* a free-standing (110) film of 8 cation layers cut from polar orthorhombic (Pca21) HfO2, polar axis c, with 3 × (O replaced by 2 F) on each face per 36 Å² cell: one-shot HSE06 on r2SCAN+rVV10 orbitals and geometries (remark: not checked against measurements; it may have no barrier to the lower form; only metastable; the k-mesh can miss a band edge) electron affinity (from the bulk band edge, mean of both faces) 4.44 eV
* freestanding (001)-oriented ZrO2 thin film 6 cation layers thick, cut from the ferroelectric orthorhombic Pca2_1 phase, polarized along c, with F⁻ adsorbates on the positive surface and fluorine substituted for oxygen on the negative, each at a coverage of 1 per 27 Å²: one-shot HSE06 on r2SCAN+rVV10 orbitals and geometries (remark: not checked against measurements; the k-mesh can miss a band edge) electron affinity (from the bulk band edge, polarization's positive face) 1.74 eV, electron affinity (from the bulk band edge, polarization's negative face) 2.81 eV
* a free-standing (100) film of 12 cation layers cut from tetragonal (P42/nmc) Hf0.5Zr0.5O2, indexed on a 3.6 × 3.6 × 5.2 Å cell, Hf and Zr in alternate planes, bare: r2SCAN+rVV10 (remark: not checked against measurements; it may have no barrier to the lower form; only metastable; the k-mesh can miss a band edge) electron affinity (from the bulk band edge, face with the higher vacuum level) 2.24 eV, electron affinity (from the bulk band edge, face with the lower vacuum level) 1.40 eV